Calculated properties

Cu7Si [Fm-3m] / DFT-PBEsol / lowest optical phonon frequency at Γ (imaginary shown as negative): 88.81 cm-1